Crystal; Space group; Functional; Permittivity at 633 nm (ε1); Permittivity at 633 nm (ε2)
Ag3 Al1 Ca2 Sn4; #115; r2SCAN; 5.4; 18
Bi1 Sb2 Sr1; #123; r2SCAN+rVV10; -23; 16
Ag1 Ta1 Zr2; #47; r2SCAN; -3.7; 25
LaSc5Zn4; P4/mmm; r2SCAN; -2.9; 19
Co3 Ti4 Zn1; #47; r2SCAN; 10; 19
In3 Pt1 Si2 Y3; #189; r2SCAN; 9.6; 21
Au7 Cu5; #12; r2SCAN; -9.9; 8.2
Al2 Hf1 Sc1; #123; r2SCAN; 1.0; 19